crystal, space group, theory, result
DyO₂Rb, #166, r2SCAN meta-GGA, Pugh ratio (K/G) 1.70; longitudinal elastic wave velocity (vl) 4.85 km/s; shear-wave speed cs 2.78 km/s; average elastic wave velocity vm 3.09 km/s; characteristic Debye temperature Θ 358 K; κ_min 0.88 W m-1 K-1
SrPdIn3, Pnma, r2SCAN meta-GGA, strontium electric field gradient (Vzz) 3.45 ×10²¹ V/m²; Sr quadrupolar asymmetry parameter ηQ 0.66; size of the Sr NMR quadrupolar coupling CQ 25.5 MHz; highest NQR transition frequency for Sr 4.09 MHz; palladium electric field gradient (Vzz) 0.81 ×10²¹ V/m²; Pd quadrupolar asymmetry parameter ηQ 0.42
Ge₃Mg₅Sr, #63, HSE06 hybrid DFT, computed band gap Eg 0.00 eV
SbTi₄, #74, r2SCAN meta-GGA, bulk modulus 114 GPa
AuPd₆Sn₂, #12, r2SCAN meta-GGA, interband contribution to ε2 at 0.5 eV 63; interband contribution to ε2 at 0.75 eV 48; interband contribution to ε2 at 1 eV 24; interband contribution to ε2 at 1.25 eV 15; interband contribution to ε2 at 1.5 eV 13; interband contribution to ε2 at 2 eV 11
LaPd₂Sb₂, #139, r2SCAN meta-GGA, size of the Pd NMR quadrupolar coupling CQ 4.90 MHz; highest NQR transition frequency for Pd 1.47 MHz; antimony electric field gradient (Vzz) 21.1 ×10²¹ V/m²; Sb quadrupolar asymmetry parameter ηQ 0.00; size of the Sb NMR quadrupolar coupling CQ 277 MHz; highest NQR transition frequency for Sb 83.1 MHz
LaInBi2, P4/mmm, r2SCAN+rVV10, CIE L* 82; a* 2; CIE b* 3; CIELAB chroma 4
CoFe₄Nb, #216, r2SCAN meta-GGA, net magnetic moment μ 1.66 μ_B/atom
CeUO4, R-3m, r2SCAN+U shifted to the HSE06 gap, energy at which direct absorption first reaches 10 per micrometre 1.67 eV; limiting efficiency of a 0.5-micrometre-thick solar cell based on the direct absorption spectrum 27.5 %
AlAuV, #129, r2SCAN meta-GGA, V 3d partial density of states at the Fermi level per eV per V atom 0.94; Au 5d partial density of states at the Fermi level per eV per Au atom 0.076; Al 3p partial density of states at the Fermi level per eV per Al atom 0.24
Ag₁₂In₃Sn, #123, r2SCAN meta-GGA, interband contribution to ε2 at 3 eV 6.6; interband contribution to ε2 at 5 eV 3.9
C₈H₁₄O₄, #1, r2SCAN+rVV10, rigidity modulus 5.0 GPa; Young's modulus 13.4 GPa; Poisson coefficient 0.35; ρ 1.40 g cm⁻³; hydrostatic bulk modulus 11.7 GPa; universal anisotropy factor AU 4.7
Ra₅S₆Sr, #12, r2SCAN+rVV10, average net Bader charge per Ra atom 1.49 e; average net Bader charge per Sr atom 1.55 e; average net Bader charge per S atom -1.50 e
kappa-Co3AlC, Pm-3m, r2SCAN meta-GGA, CIE L* 77; a* 2; CIE b* 5; CIELAB chroma 6
LaRuPdSi2, I-4m2, r2SCAN meta-GGA, La 5d partial density of states at the Fermi level per eV per La atom 0.74; La 4f partial density of states at the Fermi level per eV per La atom 0.079; Ru 4d partial density of states at the Fermi level per eV per Ru atom 0.71; Pd 4d partial density of states at the Fermi level per eV per Pd atom 0.23; Si 3p partial density of states at the Fermi level per eV per Si atom 0.27
AsC₂Zr₄, #63, r2SCAN meta-GGA, mean imaginary part of the interband dielectric function from 800 to 2500 nm 31
As₂LaLi₃, #164, r2SCAN meta-GGA, elastic tensor component C11 117 GPa; elastic tensor component C12 21.7 GPa; elastic tensor component C13 21.9 GPa; elastic tensor component C33 119 GPa; elastic tensor component C44 42.8 GPa; elastic tensor component C14 -19.3 GPa
ClO₂RaSb, #63, r2SCAN shifted to the HSE06 gap, energy at which direct absorption first reaches 1 per micrometre 4.52 eV; computed absorption onset energy minus bandgap 0.75 eV; energy at which direct absorption first reaches 10 per micrometre 5.08 eV; direct absorption coefficient at 589 nm 0.00 per μm; limiting efficiency of a 0.5-micrometre-thick solar cell based on the direct absorption spectrum 0.0 %
As₃Cd₅ClO₁₂, #176, r2SCAN meta-GGA, Pugh ratio (K/G) 3.03; longitudinal elastic wave velocity (vl) 4.84 km/s; shear-wave speed cs 2.32 km/s; average elastic wave velocity vm 2.61 km/s; characteristic Debye temperature Θ 324 K; κ_min 0.92 W m-1 K-1
FrRbAg2Po2, P-3m1, r2SCAN+rVV10, silver electric field gradient (Vzz) 14.7 ×10²¹ V/m²; Ag quadrupolar asymmetry parameter ηQ 0.00; polonium electric field gradient (Vzz) -54.6 ×10²¹ V/m²; Po quadrupolar asymmetry parameter ηQ 0.00
RbPrSeS, R3m, r2SCAN+rVV10, m* of holes parallel to the (001) plane 0.63 m_0; effective hole mass along the crystallographic c axis 3.5 m_0
Ga₃Sc₂Zr, #65, r2SCAN meta-GGA, dip position in the reflection spectrum 440 nm; reflectance at the local minimum of the reflection spectrum 52 %
AlN₂Ti₄Zn, #187, r2SCAN meta-GGA, closest Ti–N contact distance 2.06 angstrom; closest Ti–Zn contact distance 2.80 angstrom; closest Ti–Al contact distance 2.82 angstrom
Al₂BaO₈Ti₂, #147, r2SCAN meta-GGA, energy above the hull (EAH) 60 meV atom⁻¹; energy of cohesion 6.48 eV atom⁻¹; ρ 3.24 g cm⁻³